Calculated properties

Hf1 In1 Mg1 Zr1 (Pmmm, No. 47) by RPA@r2SCAN → mixing enthalpy with respect to P4/mmm MgZr2In and P4/mmm MgHf2In -7.426 meV atom⁻¹